Computed values

Crystal  Space group  Theory  Result
NaSn(C<sub>2</sub>O<sub>4</sub>)F·H<sub>2</sub>O  P-1  r2SCAN+rVV10  first moment of the normalized sodium partial phonon density of states 185 cm^-1; first moment of the normalized tin partial phonon density of states 120 cm^-1; first moment of the normalized hydrogen partial phonon density of states 1690 cm^-1; first moment of the normalized carbon partial phonon density of states 963 cm^-1; first moment of the normalized oxygen partial phonon density of states 471 cm^-1; first moment of the normalized fluorine partial phonon density of states 275 cm^-1
NbCrCa<sub>2</sub>O<sub>6</sub>  P2<sub>1</sub>/c  r2SCAN+U  first moment of the normalized calcium partial phonon density of states 208 cm^-1; first moment of the normalized chromium partial phonon density of states 319 cm^-1; first moment of the normalized niobium partial phonon density of states 261 cm^-1; first moment of the normalized oxygen partial phonon density of states 429 cm^-1
Zr<sub>2</sub>ZnSrN<sub>4</sub>  Cmcm  DFT (r2SCAN)  first moment of the normalized strontium partial phonon density of states 142 cm^-1; first moment of the normalized zinc partial phonon density of states 221 cm^-1; first moment of the normalized zirconium partial phonon density of states 188 cm^-1; first moment of the normalized nitrogen partial phonon density of states 461 cm^-1
IrRuInBa<sub>3</sub>O<sub>9</sub>  P6<sub>3</sub>mc  DFT (r2SCAN)  average phonon frequency 286 cm^-1; T<sub>D</sub> derived from the average phonon frequency 548 K; maximum phonon gap 50 cm^-1; zero-point energy correction 53.1 meV atom⁻¹; specific isochoric heat capacity c<sub>v</sub> at T = 298 K 0.321 J/(g K)